{"compound": "TaMo6Cr", "space_group": "Cmmm, #65", "method": "r2SCAN", "density [g/cc]": 10.88, "average distance from each atom to its closest neighbor [angstrom]": 2.699, "unit-cell parameter a [angstrom]": 6.280, "unit-cell edge length b [angstrom]": 8.871, "unit-cell edge length c [angstrom]": 4.432, "Ta-site bond length averaged over the 8 nearest neighbours [angstrom]": 2.729}
{"compound": "Na3PO4", "space_group": "I-42m", "method": "r2SCAN", "density [g/cc]": 2.536, "average distance from each atom to its closest neighbor [angstrom]": 1.824, "unit-cell parameter a [angstrom]": 4.887, "unit-cell edge length c [angstrom]": 8.986, "Na-site bond length averaged over the 4 nearest neighbours [angstrom]": 2.284}
{"compound": "Ba2ScSnO6", "space_group": "P4/mmm, #123", "system": "P4/mmm order with 67% unlike pairs", "method": "r2SCAN", "density [g/cc]": 6.167, "average distance from each atom to its closest neighbor [angstrom]": 2.237}
{"compound": "Pd4Ag2ZnGa", "space_group": "P4/mmm, #123", "method": "r2SCAN", "density [g/cc]": 10.70, "average distance from each atom to its closest neighbor [angstrom]": 2.654, "unit-cell parameter a [angstrom]": 4.140, "unit-cell edge length c [angstrom]": 7.035, "Ga-site bond length averaged over the 12 nearest neighbours [angstrom]": 2.700}